rev-vdW-DF2//r2SCAN+rVV10 predicts that (cyclopentadienyl)indium adsorbed on a full inhibitor layer of (dimethylamino)trimethylsilane (bound by SiMe3(NMe2) + H* → SiC3H9* + C2H7N; 2.8 per nm²) on amorphous SiO2 surface bearing 4.1 OH groups per nm² (slab cell with a surface area of 1.45 nm²) (remark: not checked against measurements; one patch of a glass that a learned potential made; the slab has a lower form) has a non-dissociative adsorption energy (negative if bound) of -0.38 eV.